Computed values

Q: What does r2SCAN give for a Ga dangling bond (backed by three N) with Ge in place of the Ga near the interface of Si3N4 on the polar faces of GaN (0.6 Å into the GaN from interface 1, the Ga face, (0001), of GaN against Si3N4) (remark: one site in one model; shallow levels aren't counted)?
A: The equilibrium trap charge state with the Fermi level at E$_{v}$ of GaN is 2 e and the stable charge state at the CBM of GaN is 0.00 e.